orthorhombic Pd5Au4Al (Cmmm, no. 65), (131) surface
functional: PBEsol
vacuum work function: 5.03 eV

La5Sc (Cmcm), (132) surface
functional: LDA
vacuum work function: 3.28 eV